{"compound": "the reaction CoCl2* + SiCl3* → CoCl* + SiCl4* on Co/Si-terminated CoSi(100)", "method": "harmonic transition-state theory on RPBE//rev-vdW-DF2", "log10 of the forward rate constant in s⁻¹ (200 °C, per site at unit coverages)": -1.0, "log10 of the forward rate constant in s⁻¹ (300 °C, per site at unit coverages)": 1.4, "log10 of the forward rate constant in s⁻¹ (400 °C, per site at unit coverages)": 3.1}
{"compound": "amorphous indium gallium zinc oxide with an atomic ratio of In:Ga:Zn = 3:1:2", "system": "O atom (bonded to 1 In and 2 Zn at 1.87 to 2.07 Å), pristine structure from quench run 5", "method": "HSE06 on r²SCAN geometries", "remark": "such values missed their lab check; a learned potential made the glass", "quadrupole coupling C_Q of ¹⁷O [MHz]": 5.03}
{"compound": "Ir(111) with adsorbed cyclo-C(CHCH3)CHCHCHCH", "method": "rev-vdW-DF2", "remark": "this method missed its lab check on binding energies", "harmonic free energy of adsorption at 10 Pa (200 °C) [eV]": -2.15, "harmonic free energy of adsorption at 10 Pa (300 °C) [eV]": -1.84, "harmonic free energy of adsorption at 10 Pa (400 °C) [eV]": -1.52}
{"compound": "hydrogenated amorphous silicon carbide (SiC:H) with 42% H (modelled as Si40C44H60)", "system": "reaction Si-CH3 + HF → Si-F + CH4 of one molecule with one Si-CH3 bond, at one 1.89 Å bond picked for a low product, with the attacked Si bonded to 4 C, and the leaving C to 3 H and 1 Si at angles of 104°, 109° and 122° to the bond, at the transition state", "method": "r²SCAN+rVV10", "remark": "the glass is a bond-switching model", "Bader charge of the attacked Si [e]": 2.72, "Bader charge of the leaving C [e]": -0.47, "Bader charge of the molecule's F [e]": -0.78, "Bader charge of the transferred H [e]": 0.37}
{"compound": "fluorine adatom on AlN(10-10) functionalized with one OH group at each top-layer aluminum and one hydrogen atom at each top-layer nitrogen", "system": "coverage of 1.08 nm⁻²", "method": "rev-vdW-DF2//r²SCAN+rVV10", "remark": "not checked against measurements; the surface is metastable, as it has a lower form; a bond of the surface opens", "adsorption energy (negative if bound) [eV]": -2.28, "adsorption energy (against half a free F2 molecule) [eV]": -1.10}
{"compound": "a shorted capacitor of wurtzite GaN (0001) between C-ended TiC(111) electrodes", "system": "8 cation planes thick, rock-salt TiC strained to fit the film, single domain, planes counted from the interface that the polarization points away from", "method": "r²SCAN+rVV10", "remark": "not checked against measurements; an interface reacted", "out-of-plane polar cation-anion offset in cation plane 7 [Å]": 0.69, "out-of-plane polar cation-anion offset in cation plane 8 [Å]": -2.44}
{"compound": "H-terminated Si(111) (one H per surface Si atom)", "system": "ordered monolayer of the alkene C13H26 (Si-H* + R-CH=CH2 → Si-CH2CH2R*, R = undecyl), 3.91 molecules/nm², 2 per cell", "method": "rev-vdW-DF2", "remark": "this kind of calculation missed its lab check; such tilts were far too large", "mean tilt of the tails from the surface normal [degrees]": 50}
{"compound": "hydroxylated monoclinic ZrO2(-111), with 4.5 bridging OH per nm²", "system": "reaction O-H* + Hf(NMe2)4 → O-Hf(NMe2)3* + HNMe2 (Hf(NMe2)4 = tetrakis(dimethylamido)hafnium) at a full inhibitor layer of aniline (bound by aniline + OH* → C6H6N* + H2O; 2.3 per nm²), less one molecule per cell,, 1.33 nm² cell, gas at 10 Pa", "method": "transition-state theory on r²SCAN+rVV10", "remark": "not checked against measurements; other bonds change too; with estimated vibrations", "log10 of the net rate per site in s⁻¹, ignoring competing reactions (150 °C)": 4.1, "log10 of the net rate per site in s⁻¹, ignoring competing reactions (250 °C)": 4.1, "log10 of the net rate per site in s⁻¹, ignoring competing reactions (350 °C)": 4.0}
{"compound": "diamond (C)", "system": "O–As defect pair (O(C)–As(C)), charge +1, atom: O with 2 C at 1.42 Å and 1 As at 1.77 Å, part of the defect", "method": "HSE06 ΔSCF on r²SCAN geometries", "remark": "such values missed their lab check", "core-level O 1s binding-energy shift (relative to interstitial O at charge 0) [eV]": 2.35}
{"compound": "the gas-phase dissociative ionization e⁻ + ZrFCl3 → ZrCl3⁺ + F + 2 e⁻", "method": "ωB97M-V//ωB97X-D3(BJ)", "remark": "not checked against measurements", "thermochemical threshold energy at 0 K [eV]": 14.36}
{"compound": "adsorbed RuCl2(CO) on the Ru/Si-terminated (110) surface of CsCl-type RuSi", "method": "rev-vdW-DF2", "remark": "this method missed its lab check", "formation energy (against Ru(s), CH4(g), H2O(g), HCl(g) and H2(g)) [eV]": 0.11}
{"compound": "CH3C adlayer on the Si-terminated (10-11) surface of hexagonal MoSi2", "system": "in-plane cell area 1.07 nm²", "method": "optB88-vdW//rev-vdW-DF2", "remark": "not checked against measurements", "mean formation energy per adsorbate (0.9 per nm², against CH4(g) and H2(g)) [eV]": 1.65, "mean formation energy per adsorbate (2.8 per nm², against CH4(g) and H2(g)) [eV]": 1.64, "mean formation energy per adsorbate (3.7 per nm², against CH4(g) and H2(g)) [eV]": 1.70, "mean formation energy per adsorbate (5.6 per nm², against CH4(g) and H2(g)) [eV]": 1.77, "mean formation energy per adsorbate (6.6 per nm², against CH4(g) and H2(g)) [eV]": 1.83}